Simulation summary

formula	case	functional	silicon–arsenic separation along the bond to the leaving group [angstrom]	abs(ν_imag) [cm⁻¹]
the first transition state in the aqueous oxidation of the Si-As bond of SiH2(OH)-AsH2 (a cluster model of arsenic-doped silicon) by H2SO5	3 further explicit waters, etchant at 1 mol/L, its parts already together, multistep oxidation; at this point: As-O forms and O-O breaks	B3LYP-D4/C-PCM	2.377	530